First-principles data

CsCl-type ScIr(110) surface by DFT (r2SCAN) → adsorption energy of H2O by r2SCAN -0.85 eV, adsorption energy of NH3 by r2SCAN -0.99 eV, adsorption energy of H2O less that of NH3 by r2SCAN 0.141 eV
CaTeO3 (P21) by G0W0@r2SCAN → computed band gap by G0W0 5.55 eV
CaZnGe(11$\bar{2}$8) surface (P6$_{3}$/mmc) by DFT (r2SCAN) → work function 3.8 eV
Li$_{2}$Co$_{3}$NbO$_{8}$ (R$\bar{3}$m) by hybrid DFT (HSE06) → computed least direct gap 3.65 eV